First-principles data

Formula, Case, Theory, Remark, Offset ΔQ of the potential energy curve minima for charge states +4 and +3 [amu^½ Å], Largest single-atom relaxation between charge states +4 and +3 [angstrom]
ferroelectric orthorhombic hafnium dioxide, "nitrogen substitutional on oxygen, oxygen site having 3 hafnium neighbours, mean distance 2.10 Å, excess of spin-up over spin-down worth 1 μB at charge +4 and 0 μB at charge +3", r2SCAN, it has rearranged away from the named sites; one charge is never the lowest (negative U), 2.81, 0.19